LDA run on Cd2HgZnS4 (No. 115) finished: single-crystal elastic constant C13 = 64.68 GPa, single-crystal elastic constant C33 = 90.58 GPa, single-crystal elastic constant C44 = 29.52 GPa, isotropic Poisson ratio (VRH) = 0.369, polycrystalline P-wave velocity = 4.191 km s⁻¹, transverse wave speed c_T in a polycrystalline solid = 1.910 km s⁻¹
HSE06 run on TlMgGaCl6 (No. 149) finished: single-crystal elastic constant C13 = 12.21 GPa, single-crystal elastic constant C33 = 22.01 GPa, single-crystal elastic constant C44 = 6.58 GPa, isotropic Poisson ratio (VRH) = 0.313, polycrystalline P-wave velocity = 3.102 km s⁻¹, transverse wave speed c_T in a polycrystalline solid = 1.617 km s⁻¹
PBEsol run on Ti2Cu3Ga (R-3m) finished: single-crystal elastic constant C13 = 93.19 GPa, single-crystal elastic constant C33 = 258.4 GPa, single-crystal elastic constant C44 = 75.46 GPa, largest single-site spin moment (m_max) = 1.035 Bohr magnetons, isotropic Poisson ratio (VRH) = 0.276, polycrystalline P-wave velocity = 5.885 km s⁻¹
PBEsol run on Cs2SeCl4Br2 (No. 139) finished: single-crystal elastic constant C13 = 8.03 GPa, single-crystal elastic constant C33 = 16.29 GPa, single-crystal elastic constant C44 = 7.73 GPa, isotropic Poisson ratio (VRH) = 0.257, polycrystalline P-wave velocity = 2.303 km s⁻¹, transverse wave speed c_T in a polycrystalline solid = 1.317 km s⁻¹
PBEsol run on SnB2TiO6 (No. 148) finished: single-crystal elastic constant C13 = 83.19 GPa, single-crystal elastic constant C33 = 117.0 GPa, single-crystal elastic constant C44 = 36.17 GPa, isotropic Poisson ratio (VRH) = 0.308, polycrystalline P-wave velocity = 6.649 km s⁻¹, transverse wave speed c_T in a polycrystalline solid = 3.504 km s⁻¹
PBEsol run on TaRhPtZn (I-4m2) finished: single-crystal elastic constant C13 = 195.9 GPa, single-crystal elastic constant C33 = 389.8 GPa, single-crystal elastic constant C44 = 98.10 GPa, isotropic Poisson ratio (VRH) = 0.345
PBEsol run on MgAg2SnS4 (P-42m) finished: single-crystal elastic constant C13 = 54.63 GPa, single-crystal elastic constant C33 = 74.58 GPa, single-crystal elastic constant C44 = 22.15 GPa, isotropic Poisson ratio (VRH) = 0.382, polycrystalline P-wave velocity = 4.337 km s⁻¹, transverse wave speed c_T in a polycrystalline solid = 1.893 km s⁻¹
PBEsol run on In2Al5As7 (No. 119) finished: single-crystal elastic constant C13 = 51.52 GPa, single-crystal elastic constant C33 = 96.82 GPa, single-crystal elastic constant C44 = 45.44 GPa, isotropic Poisson ratio (VRH) = 0.278, Vickers hardness predicted by an empirical model = 5.302 GPa, polycrystalline P-wave velocity = 5.121 km s⁻¹
PBEsol run on HfCuAl2 (P4/mmm) finished: single-crystal elastic constant C13 = 80.60 GPa, single-crystal elastic constant C33 = 205.1 GPa, single-crystal elastic constant C44 = 97.93 GPa, direction-averaged Drude plasma frequency = 5.053 eV, basal-plane Drude plasma energy ħω_p = 4.838 eV, intraband plasma energy for polarisation parallel to the c axis = 5.456 eV
PBEsol run on BiTeF (No. 186) finished: single-crystal elastic constant C13 = 17.46 GPa, single-crystal elastic constant C33 = 26.09 GPa, single-crystal elastic constant C44 = 2.91 GPa, isotropic Poisson ratio (VRH) = 0.350
LDA run on CuGeAsTe (No. 160) finished: single-crystal elastic constant C13 = 45.69 GPa, single-crystal elastic constant C33 = 114.0 GPa, single-crystal elastic constant C44 = 26.43 GPa, isotropic Poisson ratio (VRH) = 0.368, polycrystalline P-wave velocity = 3.969 km s⁻¹, transverse wave speed c_T in a polycrystalline solid = 1.814 km s⁻¹
PBEsol run on WCo (P4/mmm) finished: single-crystal elastic constant C13 = 205.0 GPa, single-crystal elastic constant C33 = 480.6 GPa, single-crystal elastic constant C44 = 180.9 GPa, isotropic Poisson ratio (VRH) = 0.308, polycrystalline P-wave velocity = 5.559 km s⁻¹, transverse wave speed c_T in a polycrystalline solid = 2.925 km s⁻¹
PBEsol run on BaMg3Te4 (No. 194) finished: single-crystal elastic constant C13 = 27.63 GPa, single-crystal elastic constant C33 = 84.52 GPa, single-crystal elastic constant C44 = 27.43 GPa, isotropic Poisson ratio (VRH) = 0.262, polycrystalline P-wave velocity = 3.869 km s⁻¹, transverse wave speed c_T in a polycrystalline solid = 2.197 km s⁻¹
PBEsol run on BeCdZn2S4 (No. 121) finished: single-crystal elastic constant C13 = 63.05 GPa, single-crystal elastic constant C33 = 99.45 GPa, single-crystal elastic constant C44 = 46.82 GPa, isotropic Poisson ratio (VRH) = 0.307, polycrystalline P-wave velocity = 5.451 km s⁻¹, transverse wave speed c_T in a polycrystalline solid = 2.877 km s⁻¹
HSE06 run on Fe2PtPd (No. 123) finished: single-crystal elastic constant C13 = 126.5 GPa, single-crystal elastic constant C33 = 268.3 GPa, single-crystal elastic constant C44 = 72.02 GPa, largest single-site spin moment (m_max) = 3.525 Bohr magnetons, isotropic Poisson ratio (VRH) = 0.308, polycrystalline P-wave velocity = 4.645 km s⁻¹
SOGGA run on ScIn2N3 (No. 164) finished: single-crystal elastic constant C13 = 104.1 GPa, single-crystal elastic constant C33 = 357.5 GPa, single-crystal elastic constant C44 = 95.14 GPa, isotropic Poisson ratio (VRH) = 0.257, polycrystalline P-wave velocity = 6.864 km s⁻¹, transverse wave speed c_T in a polycrystalline solid = 3.926 km s⁻¹
PBEsol run on MgP2O6 (No. 162) finished: single-crystal elastic constant C13 = 54.33 GPa, single-crystal elastic constant C33 = 234.0 GPa, single-crystal elastic constant C44 = 71.10 GPa, isotropic Poisson ratio (VRH) = 0.233, polycrystalline P-wave velocity = 9.270 km s⁻¹, transverse wave speed c_T in a polycrystalline solid = 5.469 km s⁻¹
LDA run on PtCu2Al (P4/mmm) finished: single-crystal elastic constant C13 = 165.7 GPa, single-crystal elastic constant C33 = 262.9 GPa, single-crystal elastic constant C44 = 93.73 GPa, isotropic Poisson ratio (VRH) = 0.345, polycrystalline P-wave velocity = 5.063 km s⁻¹, transverse wave speed c_T in a polycrystalline solid = 2.462 km s⁻¹
rev-vdW-DF2 run on AlGeTe (R-3m) finished: single-crystal elastic constant C13 = 10.42 GPa, single-crystal elastic constant C33 = 38.64 GPa, single-crystal elastic constant C44 = 11.34 GPa, isotropic Poisson ratio (VRH) = 0.233
PBEsol run on Sc2GaAl2N5 (R-3m) finished: single-crystal elastic constant C13 = 89.90 GPa, single-crystal elastic constant C33 = 524.2 GPa, single-crystal elastic constant C44 = 147.3 GPa, isotropic Poisson ratio (VRH) = 0.215, polycrystalline P-wave velocity = 9.588 km s⁻¹, transverse wave speed c_T in a polycrystalline solid = 5.775 km s⁻¹
PBEsol run on SrMgO2 (P3121) finished: single-crystal elastic constant C13 = 56.60 GPa, single-crystal elastic constant C33 = 141.8 GPa, single-crystal elastic constant C44 = 36.33 GPa, isotropic Poisson ratio (VRH) = 0.315, polycrystalline P-wave velocity = 6.050 km s⁻¹, transverse wave speed c_T in a polycrystalline solid = 3.144 km s⁻¹
PBEsol run on MgCd2SeTe2 (No. 156) finished: single-crystal elastic constant C13 = 28.23 GPa, single-crystal elastic constant C33 = 66.46 GPa, single-crystal elastic constant C44 = 11.99 GPa, isotropic Poisson ratio (VRH) = 0.349, polycrystalline P-wave velocity = 3.449 km s⁻¹, transverse wave speed c_T in a polycrystalline solid = 1.661 km s⁻¹
HSE06 run on Nb2Ru (No. 139) finished: single-crystal elastic constant C13 = 155.1 GPa, single-crystal elastic constant C33 = 372.7 GPa, single-crystal elastic constant C44 = 74.37 GPa, isotropic Poisson ratio (VRH) = 0.364, polycrystalline P-wave velocity = 5.866 km s⁻¹, transverse wave speed c_T in a polycrystalline solid = 2.711 km s⁻¹
PBEsol run on ScCd2BiO6 (No. 146) finished: single-crystal elastic constant C13 = 101.2 GPa, single-crystal elastic constant C33 = 175.8 GPa, single-crystal elastic constant C44 = 63.96 GPa, isotropic Poisson ratio (VRH) = 0.315, polycrystalline P-wave velocity = 5.576 km s⁻¹, transverse wave speed c_T in a polycrystalline solid = 2.896 km s⁻¹